{"formula": "CoSi4Ti2Zr", "sg": "Pm", "xc": "PBEsol", "⟨d⟩ from the Co site to its 6 NNs [Å]": 2.331}
{"formula": "CoPS3", "sg": "C2/m", "xc": "rev-vdW-DF2", "⟨d⟩ from the Co site to its 6 NNs [Å]": 2.295}
{"formula": "CoPdSi2", "sg": "P21/m", "xc": "PBE", "⟨d⟩ from the Co site to its 6 NNs [Å]": 2.341}